Task: estimate the DFT-r2SCAN result for Ba2MgF6 [#164].
Answer: specific heat at constant volume at 298 K 0.480 kJ/(kg K)

Q: What does HSE06 with spin–orbit coupling give for holes in BaPdSi [P213]?
A: The thermoelectric power (TEP) at 600 K with doping of 1e+18 per cubic centimetre is 16 uV/K, the thermoelectric power (TEP) at 600 K with doping of 1e+19 per cubic centimetre is 16 uV/K, the thermoelectric power (TEP) at 600 K with doping of 1e+20 per cubic centimetre is 16 uV/K and the thermoelectric power (TEP) at 600 K with doping of 1e+21 per cubic centimetre is 17 uV/K.